DFT results

Formula & Symmetry & Case & Functional & Isomer shift against Ir metal (Ir) [mm/s] \\
\hline
IrPdTiZn & I-4m2, #119 & Ir-193 Moessbauer spectrometry & DFT (r2SCAN) & 0.53 \\